1. reaction Mo((CH3)3CN)2* → Mo(CH3C(CH2)(CH3)N)((CH3)3CN)* + H* on Mo/N-terminated β-Mo2N(001): RPBE//rev-vdW-DF2 (remark: the program warned about an electronic state) activation energy (E_a) relative to the adsorbed reactant state 1.00 eV